{"compound": "the reaction HCOOH* → CHOH* + O* on Ru(10-15) precovered with 5.9 C2H5 per nm²", "system": "1.35 nm² cell", "method": "RPBE//rev-vdW-DF2", "remark": "the layer rearranges into a higher form than its reference, and a lower one may exist; the layer rearranges into a lower form than its reference; the layer has a lower arrangement that the search missed; the search may have missed a lower arrangement of the layer", "reverse reaction barrier with respect to separately adsorbed products [eV]": 1.71}
{"compound": "amorphous In-Zn oxide (In:Zn = 1:1)", "system": "O vacancy holding one H (charge 0; as H on metal; the missing O was bonded to 3 In; nearest metals In at 2.0 Å, In at 2.3 Å, Zn at 2.8 Å, In at 2.8 Å and Zn at 3.2 Å)", "method": "DFT-HSE06", "remark": "not checked against measurements; a learned potential made the glass; it may ionize in a larger cell", "energy above the average of the two neighbouring charge states (positive values indicate a form that is never stable) [eV]": 1.56}
{"compound": "hafnium zirconium oxide (HfZrO4)", "space_group": "Pc, monoclinic", "system": "S-on-O substitution, polar orthorhombic phase, Hf and Zr in alternate (001) planes, charge +1, spin 1/2, on the O site with 2 Hf and 1 Zr at a mean 2.11 Å, about C1 symmetry, nucleus: Zr with 6 O at 2.03 to 2.35 Å and 1 S at 2.50 Å, 2.5 Å from the atom with the most spin", "method": "DFT-HSE06", "remark": "this charge is never the stable one; the isotropic part is numerically unsure by about 3 MHz; the isotropic part lacks core polarization", "isotropic ⁹¹Zr HFCC [MHz]": 7.53}
{"compound": "nickel silicide (Ni3Si)", "space_group": "Pm-3m, cubic", "system": "Br bound to the Si vacancy, Br uptake from HBr with H2 evolution, at a site bordered by 12 Ni, counting the cost of creating the vacancy by moving one Si to its elemental phase", "method": "PBEsol on rescaled r²SCAN geometries", "remark": "not checked against measurements", "energy of solution ΔE_sol (ZPE not included) [eV]": 5.10, "solution energy including r2SCAN zero-point energy [eV]": 5.10}
{"compound": "zinc-blende GaAs", "system": "complex of the H interstitial and a N-on-As substitution, spin magnetic moments of 1 and 0 μB in charge states 0 and -1, respectively, metastable in charge state 0", "method": "DFT-HSE06", "remark": "one vibration describes it poorly; such values missed their lab check", "effective vibrational quantum ħΩ at charge 0 along the generalized coordinate Q between charge states 0 and -1 [meV]": 15, "electron–phonon coupling strength (Huang–Rhys factor) in charge state -1, from the geometry of charge state 0": 37, "effective vibrational quantum ħΩ at charge -1 along the generalized coordinate Q between charge states 0 and -1 [meV]": 20}
{"compound": "clean Si(100)-p(2×2) with buckled dimers", "system": "N atom (in C8H21N2Si; bonded to H, C and Si, and to Si of the surface) of reacted SiH2(NHtBu)2 (split into C8H21N2Si (on Si) and H (on Si)), surface coverage 0.42 nm⁻²", "method": "r²SCAN ΔSCF on r²SCAN+rVV10 geometries", "remark": "its lab check passed, but had no case like this; other products may be lower", "E_B(N 1s) (adsorbate-free surface E_vac = 0, calibrated to one experimental line) [eV]": 404.73}
{"compound": "interstitially incorporated Na in amorphous HfSiO4", "system": "net charge +1, mean of the cells", "method": "DD-PBE0 on r²SCAN geometries", "remark": "not checked against measurements; a learned potential made the glass; a lower path may be missing", "barrier to diffuse 10 Å from its lowest-energy site [eV]": 1.54}
{"compound": "a single Hf adatom at a close-packed step of V(110)", "method": "transition-state theory on RPBE with PBEsol's prefactor", "remark": "the same calculation in r2SCAN+rVV10 missed its lab check on barriers; the program warned about an electronic state; the prefactor is assumed, and may be tenfold off", "step-down rate per path via exchange with a step-edge atom at 25 °C [s⁻¹]": 1.3e+07, "step-down rate per path via exchange with a step-edge atom at 100 °C [s⁻¹]": 1.3e+08, "step-down rate per path via exchange with a step-edge atom at 250 °C [s⁻¹]": 1.9e+09, "step-down rate per path via exchange with a step-edge atom at 400 °C [s⁻¹]": 8.1e+09}
{"compound": "elementary step SiH3CH3* → SiH2CH3* + H* on the Si termination of NbSi2(10-12) at 9.1 nm⁻² Cl precoverage", "system": "cell cross-section 1.53 nm^2", "method": "r²SCAN+rVV10//rev-vdW-DF2", "remark": "the same calculation in rev-vdW-DF2 missed its lab check on clean surfaces' barriers; the layer has a lower arrangement that the search missed; the surface itself rearranges; the layer rearranges into a higher form than its reference, and a lower one may exist; the search may have missed a lower arrangement of the layer; may include a further rebuilding of the surface; the barrier may be far too high, as the top wasn't joined to the reactant; getting through the layer probably has a higher barrier; no saddle, as the path falls straight to the products", "top of the proposed energy profile, with the gas-phase reactant as the zero of energy [eV]": 0.20}
{"compound": "bare InP(110)", "system": "N atom (bonded to 2 C and Hf, and to In of the surface; one of 2 alike) of intact adsorbed Hf(NMe2)4, coverage 0.68 per nm²", "method": "PBEsol ΔSCF on r²SCAN+rVV10 geometries", "remark": "its lab check passed, but had no case like this", "E_B(N 1s) (adsorbate-free surface E_vac = 0, calibrated to one experimental line) [eV]": 403.51}
{"compound": "transfer of one iodine atom from AlI3* to the surface, leaving AlI2*, on Cl-modified IrAl(110) (Al/Ir-terminated, 7.8 preadsorbed Cl/nm²)", "system": "cell cross-section 1.02 nm^2", "method": "RPBE//rev-vdW-DF2", "remark": "the barrier may be too high, as the path starts above the reactants' lowest state; the saddle is mainly another motion than the bond's breaking; it binds differently on the clean surface", "change in transition-state energy from the clean surface, with both energies relative to the gas [eV]": 3.21}
{"compound": "NaCl-type MgO–ZnO superlattice with (111) orientation", "system": "alternating 1 and 1 cation layers, stress-free, space group R-3m", "method": "DD-PBE0 on r²SCAN+rVV10 geometries", "remark": "not checked against measurements", "calculated electronic band gap [eV]": 5.28}
{"compound": "tungsten silicide (WSi2)", "space_group": "I4/mmm, tetragonal", "system": "suspended (110)-oriented film, 1.14 nm in thickness,, 5 layers of atoms, upper face decorated with ordered chlorine adatoms (5.6 nm⁻²), J ∥ [1-10], T = 300 K", "method": "PBEsol on rescaled r²SCAN geometries", "remark": "not checked against measurements", "width-normalised ballistic conductance for a chemical potential shift of -0.2 eV [G₀/nm]": 5.30, "width-normalised ballistic conductance for a chemical potential shift of -0.1 eV [G₀/nm]": 6.26, "width-normalised ballistic conductance for a chemical potential shift of +0.1 eV [G₀/nm]": 5.91, "width-normalised ballistic conductance for a chemical potential shift of +0.2 eV [G₀/nm]": 6.19}
{"compound": "near-interface V_O, monoclinic ZrO2(001) on amorphous SiO2", "system": "2.6 Å into the monoclinic ZrO2 layer from interface 2, 4-fold coordinated by Zr", "method": "HISS", "remark": "one site in one model; the same calculation in HSE06 missed its lab check", "+2/+1 transition energy with respect to the valence-band top of monoclinic ZrO2 [eV]": 4.38, "+1/0 transition energy with respect to the valence-band top of monoclinic ZrO2 [eV]": 4.59}
{"compound": "the reaction SiHCl3* → SiCl3* + H* on Si-terminated MnP-type RhSi(011) (axes b < a < c) precovered with 3.8 CH2CHCH2 per nm²", "system": "1.58 nm² cell", "method": "optB88-vdW//rev-vdW-DF2", "remark": "the same calculation in rev-vdW-DF2 missed its lab check on clean surfaces' barriers; the layer has a lower arrangement that the search missed; the layer rearranges into a higher form than its reference, and a lower one may exist; any barrier to entering the layer is left out; further bonds break past the saddle", "transition-state level on the energy profile, with the gas-phase reactant as zero [eV]": -0.31}
{"compound": "gallium zinc oxide (amorphous, 2 Ga per 1 Zn)", "system": "O atom (neighbours Ga at 1.88 Å (which has 4 O), Ga at 1.90 Å (4 O), Ga at 1.92 Å (5 O)), pristine, quenched model 6, 1 eV broadening, energies calibrated against the measured ZnO peak", "method": "r²SCAN with a full core hole", "remark": "such values missed their lab check; a learned potential made the glass", "X-ray absorption onset E_onset at the O K edge (0.25 Mb criterion) [eV]": 532.98, "intensity-weighted mean energy of the O K-edge absorption (528–548 eV) [eV]": 538.71, "O K-edge XAS peak position (1st of 2 peaks) [eV]": 534.7, "position of the 2nd of 2 oxygen K-edge absorption peaks [eV]": 539.1}
{"compound": "indium gallium oxide (amorphous, 2 In per 1 Ga)", "system": "O atom (bonded to 3 In and 1 Ga; 2.98 Å from the defect) at an O vacancy (charge 0; the missing O was bonded to 1 In and 2 Ga; nearest metals In at 1.8 Å, Ga at 1.8 Å, Ga at 2.7 Å, Ga at 3.0 Å and In at 3.6 Å)", "method": "DFT-r2SCAN", "remark": "not checked against measurements; a learned potential made the glass; the structure isn't a minimum in HSE06; it may ionize in a larger cell; with the core hole its sign may differ", "O 1s binding energy shift in the initial-state approximation, relative to the O mean in the pristine film [eV]": 0.22, "O 1s binding energy shift without final-state effects, relative to the same atom in the absence of the defect [eV]": -0.07}
{"compound": "molybdenum sulfide (MoS2)", "system": "Mo primary knock-on atom (PKA), 2H, struck atom bonded to 6 S, 150-atom supercell, T = 0 K, r2SCAN+rVV10 lattice, kick direction near 3° off [10-10], 65° from pointing at a bonded neighbour, straight-line path 1.4 Å from the Mo atom 2.8 Å in front, one run after a 51.4 eV kick", "method": "PBEsol on r²SCAN geometries", "remark": "not checked against measurements; run without spin, though a magnetic state lies lower", "excess energy of the relaxed damaged cell over the undamaged cell [eV]": 8.88}
{"compound": "otherwise H-terminated diamond(001)-(2×1) surface", "system": "reaction H(g) + SiH2Cl* → SiH2* + HCl(g) (abstraction by a radical) at a surface C atom, co-adsorbed H on an adjacent C, slab supercell with 1.01 nm² surface area per side", "method": "r²SCAN+rVV10", "zero-point vibrational energy (ZPVE) correction to the barrier height, measured from the adsorbed state [eV]": 0.01, "ZPE(TS) − ZPE(separated reactants) [eV]": 0.03, "zero-point correction to E_ads before reaction [eV]": 0.03, "ΔZPE of reaction (separated reactants → separated products) [eV]": 0.08}
{"compound": "the reaction CH3CH2I* → CH2CH2I* + H* on Pt(111)", "method": "RPBE//rev-vdW-DF2", "remark": "not checked against measurements", "Δ_rE for separately adsorbed species [eV]": 0.30}
{"compound": "substitution of CH2N5⁻ for H2O in aqueous [Ir(H2O)6]³⁺ to form [Ir(CH3N5)(OH)(H2O)4]²⁺", "system": "ligand, in any protonation state: 5-aminotetrazolate", "method": "ωB97M-V/SMD//B3LYP-D4 with no outer waters", "remark": "this method missed its lab check; the method's mean absolute error on like measurements is 9.3 log units", "log₁₀ K_bind (25 °C)": 21.3, "standard reaction Gibbs energy at 25 °C [kJ/mol]": -121.5}
{"compound": "α-cristobalite SiO2(101) with 4.9 Q3 silanols (single Si-OH) per nm²", "system": "reaction O-VOCl2* + H2O → O-VCl2(OH)2* (addition across a double bond; following O-H* + VOCl3 → O-VOCl2* + HCl; the grafted V is bonded to one O of the surface), periodic surface cell, 1.63 nm²", "method": "r²SCAN+rVV10", "Bader charge of the reacting V atom at the transition state [e]": 2.23}
{"compound": "MgZn7Se8", "space_group": "F-43m", "system": "Sb on Zn's site, an ordered alloy, on the 4b site with 4 Se neighbours at a mean 2.47 Å", "method": "DD-RSH-CAM", "r_min(Sb–Se), charge state q = 0 [Å]": 2.73, "off-centre displacement of the Sb atom at charge 0 [Å]": 0.83, "r_min(Sb–Zn), charge state q = -1 [Å]": 2.66, "off-centre displacement of the Sb atom at charge -1 [Å]": 0.80}
{"compound": "elementary step *CH3CCH → *CH2CCH + *H on tetragonal-phase MoSi2(110) with mixed Mo/Si termination", "method": "rev-vdW-DF2", "remark": "this method missed its lab check", "forward barrier E_a,fwd, referenced to the adsorbed reactant [eV]": 0.93, "transition-state level on the energy profile, with the gas-phase reactant as zero [eV]": -2.03}